DFT results

| compound | system | method | remark | desorption energy of the gaseous product [eV] |
|---|---|---|---|---|
| α-cristobalite SiO2(101) with 4.9 single silanols per nm² | reaction O-Zr(NEtMe)3* + N2H4 → O-Zr(NEtMe)2(NHNH2)* + HNEtMe (co-reactant's ligand exchange; following O-H* + Zr(NEtMe)4 → O-Zr(NEtMe)3* + HNEtMe; the grafted Zr is bonded to one O and one OH of the surface), 1.63 nm² cell | r2SCAN+rVV10 | not checked against measurements; includes a rearrangement after desorption; other bonds change too | -0.06 |